Q: What does ensemble Monte Carlo (on r2SCAN's valleys corrected by HSE06) give for LiNbO3-type ZnSnO3 (space group R3c)?
A: The mean electron velocity over the first 50 nm of travel (E = 300 kV/cm) is 2.36 10⁷ cm/s and the v_drift (electrons, F = 300 kV/cm) is 2.59 10⁷ cm/s.

Q: What does r2SCAN+rVV10, from the optical spectrum give for K3Cu8Te2S4 (space group C2/m)?
A: The plasma frequency of the Drude term is 1.87 eV.

Q: What does TASK give for CdZn2S3 (space group Cc)?
A: The theoretical direct–fundamental bandgap difference (TASK) is 0.00 eV.

Task: estimate the DFT-HSE06 result for Ag2Ga2TeSe3 (space group C2).
Answer: theoretical direct band gap 1.32 eV

Task: estimate the DFT-r2SCAN result for Y6In2C (space group Fm-3m) (remark: the magnetic order is undecided).
Answer: net spin moment 0.1 μB/atom

Q: What does time-dependent r2SCAN give for RuO2 (space group P42/mnm)?
A: The energy loss at the strongest EEL peak by time-dependent density functional theory is 31.4 eV.

Task: estimate the r2SCAN+rVV10 result for LiPdSn (space group P4/nmm) (wavelength: 633, thickness: 10).
Answer: lowest principal plasma energy 3.27 eV, second-highest principal plasma energy divided by the highest 1, power reflection coefficient at 633 nm 71 %, localized surface plasmon resonance quality factor −ε1/ε2 at 633 nm 0.82, lightness L* 86 and a* value -2

Task: estimate the DFT-PBEsol result for Heusler ScPd2In (space group Fm-3m).
Answer: net spin moment 0.0 μB/atom